monoclinic GaAlTe$_3$ [Cm] | r2SCAN (remark: doubtful: it includes the strain energy of another functional's geometry) | formation energy per atom -0.34 eV atom⁻¹